Formula; Case; Functional; Remark; S 2p binding-energy shift from the defect-free crystal in the initial-state approximation (average of 2 atoms 3.6 Å from the defect center) [eV]; S 2p binding-energy shift from the defect-free crystal in the initial-state approximation (average of 2 atoms 3.9 Å from the defect center) [eV]; Initial-state S 2p BE shift vs. pristine bulk (one atom, 4.6 Å from defect center) [eV]; Initial-state Mo 3d BE shift vs. pristine bulk (one atom, 5.0 Å from defect center) [eV]
2H-MoS2; pair made of C replacing S and F replacing S, 2H structure, lattice parameters fixed at measured values, net charge -1; DFT-r2SCAN; such values missed their lab check, which had only other elements; -0.41; -0.39; -0.18; -0.42